HSE06//r2SCAN+rVV10 run on H-covered AlN(101̄0) at a coverage of 13.0 H atoms/nm², starting from the clean surface, 0.93 nm² cell finished: shift of the vacuum level from the unmodified surface (against the potential deep in the slab) = 1.19 eV
harmonic transition-state theory on r2SCAN+rVV10//rev-vdW-DF2 run on the reaction SiH3N(C(CH3)(NCH3))(CH3)* → Me-amd* + SiH3* on Cu(111), Me-amd: N,N'-dimethylacetamidinate (remark: the same calculation in rev-vdW-DF2 missed its lab check on barriers; it probably has a faster way to split) finished: log10 of the forward rate constant in s⁻¹ (200 °C) = 8.0, log10 of the forward rate constant in s⁻¹ (300 °C) = 8.8, log10 of the forward rate constant in s⁻¹ (400 °C) = 9.4, log10 of the backward rate constant in s⁻¹ (300 °C, per site at unit coverages) = 6.0, log10 of the reaction probability per collision from the gas (300 °C) = 0.0